Calculated properties

Formula  Space group  Theory  Result
monoclinic BaAgMnSe3  P21/m  DFT (r2SCAN)  average Bader charge of Ag 0.20 e; average Bader charge of Ba 1.44 e; average Bader charge of Mn 1.20 e; average Bader charge of Se -0.95 e
trigonal K3TlCr2O8  P-3m1  DFT (r2SCAN)  average Bader charge of K 0.89 e; average Bader charge of Tl 0.84 e; average Bader charge of Cr 2.16 e; average Bader charge of O -0.98 e
monoclinic barium peroxide  P21/c  DFT (r2SCAN)  average Bader charge of Ba 1.58 e; average Bader charge of O -0.79 e
sanguite (KCuCl3)  P21/c  r2SCAN+U+rVV10  average Bader charge of K 0.86 e; average Bader charge of Cu 1.00 e; average Bader charge of Cl -0.62 e
PtAuZn  Amm2  DFT (r2SCAN)  average Bader charge of Pt -0.44 e; average Bader charge of Au -0.27 e; average Bader charge of Zn 0.70 e
tetragonal FrLaNb2O7  P4/mmm  DFT (r2SCAN)  average Bader charge of Fr 0.91 e; average Bader charge of La 2.20 e; average Bader charge of Nb 2.84 e; average Bader charge of O -1.26 e
monoclinic Na3Cu(AsO4)(CO3)  P21/m  r2SCAN+U  average Bader charge of Na 0.89 e; average Bader charge of Cu 1.27 e; average Bader charge of C 2.34 e; average Bader charge of As 2.79 e; average Bader charge of O -1.30 e
tetragonal TaNbMn2  P4/mmm  DFT (r2SCAN)  average Bader charge of Ta 0.71 e; average Bader charge of Nb 0.76 e; average Bader charge of Mn -0.74 e
C14H18Cl2N2PdS2  P21/c  r2SCAN+rVV10  average Bader charge of N -1.14 e; average Bader charge of H 0.15 e; average Bader charge of Pd 0.67 e; average Bader charge of C 0.00 e; average Bader charge of S 0.09 e; average Bader charge of Cl -0.59 e
LaRuSn2  Cmcm  DFT (r2SCAN)  average Bader charge of La 1.54 e; average Bader charge of Ru -1.06 e; average Bader charge of Sn -0.24 e
orthorhombic CaLa2Cu2Zn2Si4  Immm  DFT (r2SCAN)  average Bader charge of Ca 1.41 e; average Bader charge of La 1.51 e; average Bader charge of Cu -0.61 e; average Bader charge of Zn 0.01 e; average Bader charge of Si -0.81 e
tetragonal ZnAu2F8  P4/mcc  DFT (r2SCAN)  average Bader charge of Zn 1.58 e; average Bader charge of Au 1.58 e; average Bader charge of F -0.59 e
CsNa2Li4B7O14  P-1  DFT (r2SCAN)  average Bader charge of Cs 0.90 e; average Bader charge of Na 0.89 e; average Bader charge of Li 0.90 e; average Bader charge of B 2.42 e; average Bader charge of O -1.66 e
Sb2O5  C2/c  DFT (r2SCAN)  average Bader charge of Sb 3.12 e; average Bader charge of O -1.25 e
orthorhombic SrFe2PN  Cmcm  DFT (r2SCAN)  average Bader charge of Sr 1.41 e; average Bader charge of Fe 0.68 e; average Bader charge of P -1.24 e; average Bader charge of N -1.52 e
trigonal CsScGeCl6  P312  r2SCAN+rVV10  average Bader charge of Cs 0.90 e; average Bader charge of Sc 2.01 e; average Bader charge of Ge 1.21 e; average Bader charge of Cl -0.69 e
hexagonal Ni5Te  P-62m  DFT (r2SCAN)  average Bader charge of Ni -0.02 e; average Bader charge of Te 0.10 e
orthorhombic Ba2Ag3Te4  Cmce  r2SCAN+rVV10  average Bader charge of Ag 0.10 e; average Bader charge of Ba 1.36 e; average Bader charge of Te -0.76 e
monoclinic Sr6TeSe3S2  C2/m  r2SCAN+rVV10  average Bader charge of Sr 1.51 e; average Bader charge of Te -1.44 e; average Bader charge of Se -1.50 e; average Bader charge of S -1.54 e
triclinic C16H15AgClN3  P-1  r2SCAN+rVV10  average Bader charge of Ag 0.42 e; average Bader charge of C 0.07 e; average Bader charge of N -0.63 e; average Bader charge of H 0.06 e; average Bader charge of Cl -0.67 e
tetragonal Cu3In3SiSe8  P-4  r2SCAN+rVV10  average Bader charge of Cu 0.41 e; average Bader charge of In 1.11 e; average Bader charge of Si 2.13 e; average Bader charge of Se -0.84 e
monoclinic Y2Ag7Al3  P2/m  DFT (r2SCAN)  average Bader charge of Y 1.75 e; average Bader charge of Ag -0.85 e; average Bader charge of Al 0.82 e
tetragonal Tl2VCl4  I4/mmm  r2SCAN+U+rVV10  average Bader charge of Tl 0.78 e; average Bader charge of V 1.45 e; average Bader charge of Cl -0.75 e
orthorhombic Rb2SrPu2O7  Aem2  r2SCAN+U  average Bader charge of Rb 0.85 e; average Bader charge of Sr 1.63 e; average Bader charge of Pu 2.57 e; average Bader charge of O -1.21 e
hexagonal Hf4C2SeS  P-6m2  DFT (r2SCAN)  average Bader charge of Hf 1.83 e; average Bader charge of C -2.29 e; average Bader charge of Se -1.32 e; average Bader charge of S -1.43 e
orthorhombic NbCoP2  Pnma  DFT (r2SCAN)  average Bader charge of Nb 1.35 e; average Bader charge of Co 0.10 e; average Bader charge of P -0.73 e
triclinic C15H10F6S2  P-1  r2SCAN+rVV10  average Bader charge of C 0.18 e; average Bader charge of H 0.07 e; average Bader charge of S 0.28 e; average Bader charge of F -0.67 e
Rb3Au2I  I4/mmm  DFT (r2SCAN)  average Bader charge of Rb 0.81 e; average Bader charge of Au -0.81 e; average Bader charge of I -0.81 e
tetragonal TaPt4Be3  P4/mmm  DFT (r2SCAN)  average Bader charge of Ta 1.19 e; average Bader charge of Pt -1.52 e; average Bader charge of Be 1.63 e
shandite-type Pd3Pb2Se2  -  DFT (r2SCAN)  average Bader charge of Pd -0.16 e; average Bader charge of Pb 0.73 e; average Bader charge of Se -0.50 e
orthorhombic Eu3GdV4O16  C222  DFT (r2SCAN)  average Bader charge of Eu 2.21 e; average Bader charge of Gd 2.25 e; average Bader charge of V 2.26 e; average Bader charge of O -1.12 e
tetragonal PdMo(NH3)4O4  I41/amd  r2SCAN+rVV10  average Bader charge of Pd 0.75 e; average Bader charge of Mo 2.67 e; average Bader charge of O -1.08 e; average Bader charge of N -1.15 e; average Bader charge of H 0.46 e